{"formula": "Tc4CoAl2Ge", "sg": "P4/mmm, no. 123", "xc": "r2SCAN", "ΔEf [eV atom⁻¹]": -0.35}
{"formula": "BiNbO2Cl4", "sg": "Pm, no. 6", "xc": "HSE06", "calculated minimum vertical gap between the valence and conduction bands [eV]": 1.84}
{"formula": "TlCu2Te2", "sg": "I4/mmm, no. 139", "xc": "r2SCAN+rVV10", "calculated E_gap [eV]": 0.00}
{"formula": "Au3NbTe4", "sg": "P-43m, no. 215", "case": "temperature: 300, carriers: electrons, doping: 19", "xc": "r2SCAN", "ε_inf specified in the AMSET settings": 9.7, "total (electronic + ionic) dielectric constant passed to AMSET": 10.6, "effective polar phonon energy [meV]": 10, "longitudinal elastic stiffness given to AMSET [GPa]": 54}
{"formula": "AuTeSe", "sg": "P2/c, no. 13", "xc": "r2SCAN+rVV10", "net spin moment [μ_B/atom]": 0.00}
{"formula": "Ca2CdP2", "sg": "Cmc2_1, no. 36", "xc": "r2SCAN", "D_calc [g cm⁻³]": 3.56, "ΔE vs. competing phases [meV per atom]": -49, "cohesive energy per atom [eV atom⁻¹]": 3.49}
{"formula": "SrSbS2Cl", "sg": "Pnma, no. 62", "xc": "r2SCAN+rVV10", "cell volume per atom [Å³/atom]": 26.2}
{"formula": "K2Na2BaSb2", "sg": "R-3m", "xc": "HSE06", "calculated minimum vertical gap between the valence and conduction bands [eV]": 1.50}